Q: What does PW91 give for bismuth at the zirconium position in Ba$_{2}$TiZrO$_{6}$ (Fm$\bar{3}$m) (1 in 4) (remark: doubtful: it includes the strain energy of another functional's geometry)?
A: The substitution energy E$_{sub}$ is 8.84 eV.

Q: What does PBE give for NiAs-type nickel(II) telluride(11$\bar{2}$0) surface (P6$_{3}$/mmc) (7.9 Å film)?
A: The E$_{vac}$ − E$_{F}$ is 4.56 eV.

Task: estimate the PBEsol result for mercury at the aluminum position in Li$_{3}$GaAl$_{2}$O$_{6}$ (C2/m) (1 in 6).
Answer: lattice parameter a 9.732 angstrom, b-axis length 2.882 angstrom, lattice parameter c 8.395 angstrom, average distance from the dopant site to its 6 nearest neighbors 2.202 angstrom and relative variation of the volume per atom 5.527 %

Task: estimate the PET-OMAD-S (machine-learned potential) result for the (010) surface of Si2CGe (Cm) (3.4 Å film).
Answer: specific surface energy 0.99 J/m²

Q: What does PBEsol give for Co substituting for Pt (4-fold site) in LiPt2S3 (R-3m) (25% Co)?
A: The lattice parameter a is 6.899 angstrom, the lattice parameter c is 15.85 angstrom, the average distance from the dopant site to its 4 nearest neighbors is 2.199 angstrom and the relative variation of the volume per atom is -2.369 %.

Q: What does r2SCAN+rVV10 give for NiNbO$_{4}$(001) surface (P2/c) (7.5 Å film)?
A: The CBM depth below vacuum is 6.87 eV.

Q: What does PBEsol give for silicon at the gallium position (site 2 of 5) in Ga$_{5}$AlN$_{6}$ (Cm) (1 in 20) (remark: doubtful: it includes the strain energy of another functional's geometry)?
A: The substitution energy E$_{sub}$ is -0.03 eV.

Task: estimate the PBE result for a neutral copper interstitial defect in HfZrTi$_{2}$O$_{8}$ (P2) (36-atom cell, from the pure elements).
Answer: defect formation enthalpy ΔH$_{f}$ 2.57 eV

Q: What does BLYP give for Sc$_{3}$In$_{3}$Ga$_{2}$BAl$_{3}$N$_{12}$ (P3)?
A: The calculated electronic band gap is 1.47 eV.

Q: What does PBE give for a neutral carbon interstitial in lanthanum sesquicarbide (I$\bar{4}$3d) (40-atom cell)?
A: The density of states N(E) averaged over approximately E$_{F}$ ± 0.4 eV is 0.522 states/eV per atom.

Task: estimate the MACE-MPA-0+D3(BJ) (machine-learned potential) result for Cd2Zn2SnGeO8 (Pmm2).
Answer: bulk modulus B 140 GPa

Q: What does PBEsol give for NbMoN$_{2}$(11$\bar{2}$0) surface (P$\bar{6}$m2) (8.8 Å film)?
A: The E$_{vac}$ − E$_{F}$ is 4.18 eV.

Task: estimate the PBEsol result for NbVO$_{5}$(010) surface (Cm) (9.3 Å film).
Answer: CBM depth below vacuum 5.09 eV

Q: What does PBEsol give for boron at a substitutional site in silicon (1 in 32)?
A: The lattice parameter a is 5.386 angstrom, the average distance from the dopant site to its 4 nearest neighbors is 2.056 angstrom and the relative variation of the volume per atom is -2.960 %.

Task: estimate the PBEsol result for nitrogen at the oxygen position (site 5 of 6) in MgZn$_{5}$O$_{6}$ (P3m1) (16.7% N).
Answer: lattice parameter a 3.218 angstrom, lattice parameter c 15.80 angstrom, average distance from the dopant site to its 4 nearest neighbors 1.963 angstrom and relative variation of the volume per atom -0.426 %

Q: What does SevenNet-l3i5 (machine-learned potential) give for CsVBr$_{3}$(11$\bar{2}$0) surface (P6$_{3}$/mmc) (11.2 Å film) (remark: not the ground state)?
A: The specific surface energy is 0.07 J/m².

Q: What does SevenNet-l3i5 (machine-learned potential) give for Ba$_{3}$HfTi$_{2}$O$_{9}$ (P$\bar{3}$m1)?
A: The bulk modulus B is 159 GPa.

Task: estimate the PBE result for yttrium at the zirconium position (site 2 of 2) in ordered Hf$_{0.25}$Zr$_{0.75}$O$_{2}$ (P$\bar{4}$m2) (1 in 12).
Answer: highest spin moment of any atom 0.044 μB

Q: What does AM05 give for bismuth at the titanium position in rocksalt titanium monocarbide (1 in 16) (remark: doubtful: it includes the strain energy of another functional's geometry)?
A: The substitution energy E$_{sub}$ is 9.58 eV.

Q: What does r²SCAN give for niobium at the hafnium position (site 2 of 2) in ordered Hf$_{0.8}$Ti$_{0.2}$N (I4/mmm) (1 in 20)?
A: The density of states N(E) averaged over approximately E$_{F}$ ± 0.4 eV is 0.330 states/eV per atom.

Q: What does PBE give for ordered Mg$_{0.75}$Cd$_{0.25}$O (Pm$\bar{3}$m)?
A: The E$_{f}$ is -2.23 eV/atom.

Task: estimate the PBE result for Cd$_{6}$Te$_{3}$S$_{2}$Se (Cm) (remark: doubtful: it includes the strain energy of another functional's geometry).
Answer: E$_{f}$ -0.52 eV/atom

Q: What does rev-vdW-DF2 give for a two-dimensional crystal of boron nitride (P$\bar{6}$m2) (1 layer)?
A: The energy of cleavage is 0.35 J/m².

Task: estimate the PBEsol result for RuNbO$_{4}$(100) surface (Cmmm) (13.0 Å film).
Answer: specific surface energy 1.11 J/m²